amorphous InGaZnO₄ with a low mass density of 5.53 g cm⁻³, Ga atom (bonded to 4 O; 3.76 Å from the defect) at an O vacancy holding one H (charge +1; as H on metal; the missing O was bonded to 2 In and 1 Zn; nearest metals In at 2.1 Å, In at 2.1 Å, Zn at 2.7 Å, Zn at 3.6 Å and Zn at 3.6 Å) | r2SCAN meta-GGA (remark: not checked against measurements; a learned potential made the glass; without the cell's charged background, about 0.2 eV higher per unit of positive charge; with the core hole its sign may differ) | initial-state ΔBE(Ga 1s) vs. the Ga mean in the defect-free film: -0.29 eV | ΔE_B(Ga 1s, initial state) with respect to the same site in the defect-free cell: 0.02 eV
gallium zinc oxide (amorphous, 5 Ga per 1 Zn), Ga atom (bonded to 4 O; 3.32 Å from the defect) at an O vacancy (charge 0; the missing O was bonded to 2 Ga and 2 Zn; nearest metals Ga at 1.5 Å, Ga at 1.7 Å, Zn at 2.5 Å, Zn at 2.6 Å and Ga at 3.3 Å) | r2SCAN meta-GGA (remark: not checked against measurements; a learned potential made the glass; with the core hole its sign may differ) | initial-state ΔBE(Ga 1s) vs. the Ga mean in the defect-free film: 0.24 eV | ΔE_B(Ga 1s, initial state) with respect to the same site in the defect-free cell: 0.04 eV
Ga₂O₃ in the amorphous phase, Ga atom (bonded to 5 O; 3.57 Å from the defect) at an O vacancy (charge 0; the missing O was bonded to 3 Ga; nearest metals Ga at 1.5 Å, Ga at 1.7 Å, Ga at 2.2 Å, Ga at 3.3 Å and Ga at 3.5 Å) | r2SCAN meta-GGA (remark: not checked against measurements; a learned potential made the glass; with the core hole its sign may differ) | initial-state ΔBE(Ga 1s) vs. the Ga mean in the defect-free film: -0.02 eV | ΔE_B(Ga 1s, initial state) with respect to the same site in the defect-free cell: -0.05 eV
gallium zinc oxide (amorphous, 1 Ga per 2 Zn), Ga atom (bonded to 4 O; 3.27 Å from the defect) at interstitial H (charge -1; as H on metal; nearest metals Zn at 1.6 Å, Zn at 1.8 Å, Ga at 2.8 Å, Ga at 2.9 Å and Ga at 3.1 Å) | r2SCAN meta-GGA (remark: not checked against measurements; a learned potential made the glass; usually not the lowest form at this charge; without the cell's charged background, about 0.2 eV higher per unit of positive charge; with the core hole its sign may differ) | initial-state ΔBE(Ga 1s) vs. the Ga mean in the defect-free film: -0.15 eV | ΔE_B(Ga 1s, initial state) with respect to the same site in the defect-free cell: -0.23 eV
indium gallium oxide (amorphous, 1 In per 1 Ga), Ga atom (bonded to 4 O; 3.12 Å from the defect) at interstitial H (charge +1; as a hydroxyl; nearest metals Ga at 2.4 Å, In at 2.7 Å, In at 2.8 Å, Ga at 3.1 Å and Ga at 3.3 Å) | r2SCAN meta-GGA (remark: not checked against measurements; a learned potential made the glass; without the cell's charged background, about 0.2 eV higher per unit of positive charge; with the core hole its sign may differ) | initial-state ΔBE(Ga 1s) vs. the Ga mean in the defect-free film: 0.02 eV | ΔE_B(Ga 1s, initial state) with respect to the same site in the defect-free cell: 0.09 eV
amorphous In-Ga-Zn oxide (In:Ga:Zn = 2:1:1), Ga atom (bonded to 4 O; 3.47 Å from the defect) at interstitial H (charge +1; as a hydroxyl; nearest metals In at 2.7 Å, In at 2.7 Å, In at 2.8 Å, In at 3.2 Å and Ga at 3.4 Å) | r2SCAN meta-GGA (remark: not checked against measurements; a learned potential made the glass; without the cell's charged background, about 0.2 eV higher per unit of positive charge; with the core hole its sign may differ) | initial-state ΔBE(Ga 1s) vs. the Ga mean in the defect-free film: 0.18 eV | ΔE_B(Ga 1s, initial state) with respect to the same site in the defect-free cell: 0.06 eV
amorphous indium gallium zinc oxide with an atomic ratio of In:Ga:Zn = 1:2:1, Ga atom (bonded to 4 O; 3.47 Å from the defect) at interstitial H (charge +1; as a hydroxyl; nearest metals Ga at 2.4 Å, Zn at 2.7 Å, In at 2.7 Å, Ga at 2.8 Å and In at 3.0 Å) | r2SCAN meta-GGA (remark: not checked against measurements; a learned potential made the glass; without the cell's charged background, about 0.2 eV higher per unit of positive charge; with the core hole its sign may differ) | initial-state ΔBE(Ga 1s) vs. the Ga mean in the defect-free film: 0.06 eV | ΔE_B(Ga 1s, initial state) with respect to the same site in the defect-free cell: 0.12 eV
indium gallium oxide (amorphous, 1 In per 5 Ga), Ga atom (bonded to 4 O; 2.64 Å from the defect) at an O vacancy holding two H (charge +2; as one H on metal and a hydroxyl; the missing O was bonded to 3 Ga; nearest metals Ga at 2.0 Å, Ga at 2.2 Å, Ga at 2.6 Å, Ga at 3.2 Å and Ga at 3.4 Å) | r2SCAN meta-GGA (remark: not checked against measurements; a learned potential made the glass; without the cell's charged background, about 0.2 eV higher per unit of positive charge; with the core hole its sign may differ) | initial-state ΔBE(Ga 1s) vs. the Ga mean in the defect-free film: 0.18 eV | ΔE_B(Ga 1s, initial state) with respect to the same site in the defect-free cell: 0.26 eV
indium gallium oxide (amorphous, 1 In per 2 Ga), Ga atom (bonded to 4 O; 3.76 Å from the defect) at an O vacancy (charge +2; the missing O was bonded to 1 In and 2 Ga; nearest metals In at 1.9 Å, Ga at 2.0 Å, Ga at 2.1 Å, In at 3.3 Å and In at 3.4 Å) | r2SCAN meta-GGA (remark: not checked against measurements; a learned potential made the glass; includes a lasting rearrangement of the glass; without the cell's charged background, about 0.2 eV higher per unit of positive charge; with the core hole its sign may differ) | initial-state ΔBE(Ga 1s) vs. the Ga mean in the defect-free film: -0.07 eV | ΔE_B(Ga 1s, initial state) with respect to the same site in the defect-free cell: -0.20 eV
amorphous indium gallium zinc oxide with an atomic ratio of In:Ga:Zn = 1:3:6, Ga atom (bonded to 4 O; 3.75 Å from the defect) at interstitial H (charge +1; as a hydroxyl; nearest metals Ga at 2.4 Å, Zn at 2.4 Å, Ga at 2.6 Å, In at 2.9 Å and Ga at 3.1 Å) | r2SCAN meta-GGA (remark: not checked against measurements; a learned potential made the glass; without the cell's charged background, about 0.2 eV higher per unit of positive charge; with the core hole its sign may differ) | initial-state ΔBE(Ga 1s) vs. the Ga mean in the defect-free film: 0.45 eV | ΔE_B(Ga 1s, initial state) with respect to the same site in the defect-free cell: 0.08 eV
amorphous indium gallium zinc oxide with an atomic ratio of In:Ga:Zn = 1:3:2, Ga atom (bonded to 4 O; 2.73 Å from the defect) at interstitial H (charge -1; as a hydroxyl; nearest metals Zn at 2.6 Å, Ga at 2.6 Å, Ga at 2.7 Å, In at 3.3 Å and In at 3.3 Å) | r2SCAN meta-GGA (remark: not checked against measurements; a learned potential made the glass; metals trap two of the electrons, and in HSE06 such forms are almost never as stable as charge +1; without the cell's charged background, about 0.2 eV higher per unit of positive charge; with the core hole its sign may differ) | initial-state ΔBE(Ga 1s) vs. the Ga mean in the defect-free film: 0.13 eV | ΔE_B(Ga 1s, initial state) with respect to the same site in the defect-free cell: 0.21 eV
amorphous In-Ga-Zn oxide (In:Ga:Zn = 3:1:2), Ga atom (bonded to 4 O; 3.29 Å from the defect) at interstitial H (charge -1; as a hydroxyl; nearest metals Ga at 2.5 Å, In at 2.8 Å, Zn at 2.8 Å, Zn at 3.2 Å and Ga at 3.3 Å) | r2SCAN meta-GGA (remark: not checked against measurements; a learned potential made the glass; it may ionize in a larger cell; metals trap two of the electrons, and in HSE06 such forms are almost never as stable as charge +1; without the cell's charged background, about 0.2 eV higher per unit of positive charge; with the core hole its sign may differ) | initial-state ΔBE(Ga 1s) vs. the Ga mean in the defect-free film: -0.02 eV | ΔE_B(Ga 1s, initial state) with respect to the same site in the defect-free cell: 0.04 eV
amorphous indium gallium zinc oxide with an atomic ratio of In:Ga:Zn = 3:1:1, Ga atom (bonded to 4 O; 3.53 Å from the defect) at an O vacancy (charge 0; the missing O was bonded to 3 In; nearest metals In at 1.9 Å, In at 1.9 Å, In at 2.0 Å, Ga at 3.5 Å and In at 3.8 Å) | r2SCAN meta-GGA (remark: not checked against measurements; a learned potential made the glass; with the core hole its sign may differ) | initial-state ΔBE(Ga 1s) vs. the Ga mean in the defect-free film: 0.14 eV | ΔE_B(Ga 1s, initial state) with respect to the same site in the defect-free cell: 0.03 eV
amorphous indium gallium zinc oxide with an atomic ratio of In:Ga:Zn = 1:4:1, Ga atom (bonded to 4 O; 3.28 Å from the defect) at an O vacancy (charge 0; the missing O was bonded to 1 In and 2 Ga; nearest metals In at 1.1 Å, Ga at 1.5 Å, Ga at 3.2 Å, Ga at 3.3 Å and Ga at 3.4 Å) | r2SCAN meta-GGA (remark: not checked against measurements; a learned potential made the glass; includes a lasting rearrangement of the glass; with the core hole its sign may differ) | initial-state ΔBE(Ga 1s) vs. the Ga mean in the defect-free film: 0.14 eV | ΔE_B(Ga 1s, initial state) with respect to the same site in the defect-free cell: -0.15 eV
amorphous indium gallium zinc oxide with an atomic ratio of In:Ga:Zn = 4:2:3, Ga atom (bonded to 4 O; 2.42 Å from the defect) at an O vacancy (charge +2; the missing O was bonded to 1 In, 1 Ga and 1 Zn; nearest metals Zn at 2.1 Å, Ga at 2.4 Å, In at 2.5 Å, In at 3.0 Å and Zn at 3.0 Å) | r2SCAN meta-GGA (remark: not checked against measurements; a learned potential made the glass; without the cell's charged background, about 0.2 eV higher per unit of positive charge; with the core hole its sign may differ) | initial-state ΔBE(Ga 1s) vs. the Ga mean in the defect-free film: 0.03 eV | ΔE_B(Ga 1s, initial state) with respect to the same site in the defect-free cell: 0.14 eV
gallium zinc oxide (amorphous, 1 Ga per 1 Zn), Ga atom (bonded to 5 O; 3.24 Å from the defect) at interstitial H (charge -1; as H on metal; nearest metals Ga at 1.6 Å, Zn at 2.4 Å, Ga at 3.0 Å, Ga at 3.2 Å and Zn at 3.3 Å) | r2SCAN meta-GGA (remark: not checked against measurements; a learned potential made the glass; usually not the lowest form at this charge; without the cell's charged background, about 0.2 eV higher per unit of positive charge; with the core hole its sign may differ) | initial-state ΔBE(Ga 1s) vs. the Ga mean in the defect-free film: -0.37 eV | ΔE_B(Ga 1s, initial state) with respect to the same site in the defect-free cell: 0.03 eV